{"formula": "amorphous SiO₂ surface with 4.1 OH groups per nm²", "case": "band of the C-C stretch of CH3 bonded to C (mixed with the N-C stretch of CH2 bonded to C and N; the lower in wavenumber of 2 such; one mode per cell) at the reacting site after the step (O)2Hf(NEtMe)2* + H2O → (O)2Hf(NEtMe)(OH)* + HNEtMe (earlier: Hf(NEtMe)4 binds at O-H and loses NEtMe as HNEtMe, then the grafted group loses NEtMe as HNEtMe to another O-H), supercell cross-section 1.5 nm²", "xc": "GGA-PBEsol", "remark": "not checked against measurements; one small patch, and a learned potential made the glass; the product may have lower forms", "out-of-plane IR intensity per cell [km/mol]": 7.1}
{"formula": "Si(100)-(2×1), with one H on each dimer atom", "case": "band of the antisymmetric Si-C stretch of CH3 bonded to Si (mixed with the rock of CH3 bonded to Si; 2 modes per cell) at the reacting site after the step Si-H* + SiMe3(NMe2) → Si-SiMe3* + HNMe2, 1.2 nm² cell", "xc": "rev-vdW-DF2", "remark": "not checked against measurements; the product may have lower forms", "out-of-plane IR intensity per cell [km/mol]": 0.7}